Calculated properties

| compound | case | method | remark | isotropic ¹¹⁵In hyperfine coupling [MHz] | principal ¹¹⁵In hyperfine value (smallest in size) [MHz] | principal ¹¹⁵In hyperfine value (middle in size) [MHz] | principal ¹¹⁵In hyperfine value (largest in size) [MHz] |
|---|---|---|---|---|---|---|---|
| amorphous InGaZnO_x (In/Ga/Zn molar ratio 2/1/2) | In atom (neighbours O at 2.03, 2.03, 2.15 and 2.24 Å; nearest metal Zn at 3.01 Å; 2.07 Å from the defect) at an O vacancy (charge +1; the missing O was bonded to 1 In, 1 Ga and 1 Zn; nearest metals Ga at 1.7 Å, Zn at 2.0 Å, In at 2.1 Å, In at 3.3 Å and Zn at 3.4 Å) | LAK on r2SCAN geometries | not checked against measurements; a learned potential made the glass; the structure isn't a minimum in HSE06; the isotropic part lacks core polarization; this form is never the stable one in HSE06 | 115 | 81.0 | 85.0 | 178 |